Task: estimate the PBEsol with a finer k-mesh on r²SCAN+rVV10 geometries result for a short-circuited Cr(001)/PbTiO3(001)/Cr(001) capacitor with a tetragonal P4mm film (16 cation planes thick, ending in TiO2 below and PbO above, bcc Cr strained to fit the film, abrupt single-domain model) (remark: not checked against measurements; an energy is sensitive to spin).
Answer: energy difference between the two polarisation directions (upward minus downward) 0.87 J m-2